Simulation summary

RPBE//rev-vdW-DF2 gives SiH(CH3)3(a) → SiH(CH3)2(a) + CH3(a) on the ruthenium (0001) surface (remark: it probably has a faster way to split) an Ea,app (from the gas-phase reactant) of 1.89 eV.
optB88-vdW//rev-vdW-DF2 gives the reaction Mo(PhEt)2* → Mo(cyclo[C(CHCH3)CHCHCHCHCH])(PhEt)* + H* on Mo(110) precovered with 1.1 PhEt per nm² (1.75 nm² cell, PhEt: ethylbenzene) (remark: the same calculation in rev-vdW-DF2 missed its lab check on clean surfaces' barriers; any barrier to entering the layer is left out) an Ea,app (from the gas-phase reactant) of -1.52 eV.